BH3 on the bare RuAl(110) surface, coverage 1.00 per nm², intact by vdW-DF2 (remark: the same calculation in r2SCAN+rVV10 missed its lab check; partly dissociated, with a bond stretched by over 18%; counts from the monomer, though the vapour can be largely dimers) → binding energy to the surface (negative if bound) -1.56 eV
atomic I adsorbed on Si-terminated hexagonal MoSi2(10-11) by RPBE//rev-vdW-DF2 (remark: the same calculation in rev-vdW-DF2 missed its lab check; the surface itself rearranges) → ΔE_ads (negative for stable adsorption) -2.03 eV, ΔE_form (ref. HI(g) and H2(g)) -1.00 eV
NH3 adsorbed on Ru(0001) precovered with 1.3 dmpd per nm², 1.59 nm² cell, dmpd: 2,4-dimethylpentadienyl by r2SCAN+rVV10//rev-vdW-DF2 (remark: the same calculation in rev-vdW-DF2 missed its lab check on clean surfaces) → ΔE_ads (negative for stable adsorption) -0.97 eV
PF3 on the Ru/Si-terminated CsCl-type RuSi(110) surface by RPBE//rev-vdW-DF2 (remark: the same calculation in rev-vdW-DF2 missed its lab check) → ΔE_ads (negative for stable adsorption) -0.98 eV, formation energy w.r.t. HF(g) + PH3(g) + H2(g) -1.99 eV
H2O adsorbate on clean α-quartz SiO2(0001), siloxane-terminated, coverage 0.70 per nm², intact by ωB97M-V//r2SCAN+rVV10 (remark: not checked against measurements) → binding energy to the surface (negative if bound) -0.19 eV
ZrCp(NMe2)3 adsorbed on hydroxylated hexagonal La2O3(0001), with 10.0 OH per nm², coverage 0.83 per nm², intact by r2SCAN+rVV10 in VASP (remark: not checked against measurements; one of several forms of this termination; the surface is metastable, as it has a lower form) → binding energy to the surface (negative if bound) -1.35 eV
GeCl4 adsorption on Si(100)-2×1 with a single Cl on each atom of every dimer, coverage 0.85 per nm², intact by r2SCAN+rVV10 (remark: not checked against measurements) → binding energy to the surface (negative if bound) -0.30 eV
HI on clean CoSi2(111) with a Si-Co-Si trilayer termination, coverage 0.91 per nm², intact by vdW-DF2 (remark: not checked against measurements; at best metastable, as a reacted form is lower in r2SCAN+rVV10) → binding energy to the surface (negative if bound) -0.24 eV
HCOOH on clean Cu(111), coverage 1.14 per nm², intact by vdW-DF2 (remark: the same calculation in r2SCAN+rVV10 missed its lab check) → binding energy to the surface (negative if bound) -0.30 eV
CH3CH(CH3)NC(CH3)NC(CH3)CH3 adsorbed on Co/Si-terminated CoSi(100) by RPBE//rev-vdW-DF2 (remark: the same calculation in rev-vdW-DF2 missed its lab check) → ΔE_ads (negative for stable adsorption) -0.62 eV, formation energy w.r.t. CH4(g) + NH3(g) + H2(g) 8.70 eV
SF4/hydroxylated m-HfO2(-111), OH density 2.3 nm⁻² terminal and 2.3 nm⁻² bridging, coverage 0.76 per nm², intact by rev-vdW-DF2//r2SCAN+rVV10 (remark: not checked against measurements; partly dissociated, with a bond stretched by over 18%; at best metastable, as a reacted form is lower in r2SCAN+rVV10) → binding energy to the surface (negative if bound) -1.06 eV
RuO4 adsorbed on fluorinated β-Ga2O3(010), with 2.9 terminal F and 8.7 bridging F per nm², coverage 0.73 per nm², intact by rev-vdW-DF2//r2SCAN+rVV10 (remark: not checked against measurements; the surface is metastable, as it has a lower form) → binding energy to the surface (negative if bound) -0.80 eV
atomic O adsorbed on TiN(111), with a full layer of O in the places of the next N, and H on one O in three, coverage 1.08 per nm² by RPBE (remark: not checked against measurements; an idealized termination; a bond of the surface opens) → binding energy to the surface (negative if bound) -6.19 eV, adsorption energy with respect to 1/2 O2(g) -3.29 eV
CH2CHCCH adsorbed on Mo/N-terminated β-Mo2N(001) by RPBE//rev-vdW-DF2 (remark: the same calculation in rev-vdW-DF2 missed its lab check; the program warned about an electronic state) → ΔE_ads (negative for stable adsorption) -2.21 eV, ΔE_form (ref. CH4(g) and H2(g)) 4.91 eV
SiH3(NMe2) adsorbed on hydroxylated anatase TiO2(001), with 4.7 terminal OH per nm², coverage 0.78 per nm², intact by RPA+rSE@PBEsol//r2SCAN+rVV10 (remark: not checked against measurements; the real surface's reconstruction is left out) → binding energy to the surface (negative if bound) -1.40 eV
MeSH adsorbed on bare Ge(100), with buckled dimers (p(2×2)), coverage 0.78 per nm², intact by ωB97M-V//r2SCAN+rVV10 (remark: the same calculation in r2SCAN+rVV10 missed its lab check) → binding energy to the surface (negative if bound) -1.09 eV